Simulation summary

At the HSE06 level, Pd5Sn7 [I4mm, #107] shows a D(E) averaged from about 0.4 eV below to about 0.4 eV above EF of 0.298 states/eV per atom.